First-principles data

Formula	Space group	Theory	Remark	Formation energy [eV per atom]	experimental value
CdO (cadmium oxide)	R3m	HSE06	doubtful: it includes the strain energy of another functional's geometry	-1.03	CdO (fcc, Fm-3m): formation enthalpy -258.2 kJ/mol, or -1.338 eV/atom (298 K)
CaCuP	P6₃/mmc	PBEsol	-	-0.90	-